Computed values

Si dangling bond (backed by two O and one Si) with Al in place of the Si near the interface of SiO2 on Si(110), at a depth of 1.4 Å in amorphous SiO2 from interface 1
functional: DFT-r2SCAN
remark: one site in one model; shallow levels aren't counted
stable charge across the gap of Si: 0.00 e

Si_3≡Si• + F near the HfSiO4/Si(001) interface, bottom interface Si(001)/HfSiO4, no. 2, 0.6 Å on the Si side
functional: DFT-r2SCAN
remark: one site in one model; shallow levels aren't counted; a lower structure may be missing
stable charge across the gap of Si: 0.00 e